DFT results

At the ωB97M-V//ωB97X-D3(BJ) level, the gas-phase dissociative electron attachment e⁻ + Hf(CH2tBu)Cl3 → Hf(CH2tBu)Cl2⁻ + Cl (remark: not checked against measurements) shows a thermodynamic energy threshold E_thr at 0 K of 4.35 eV.